With DFT-r2SCAN, we obtain for Y5Al3 (P6_3/mcm) a magnetic moment at the Al site of 0.03 μ_B.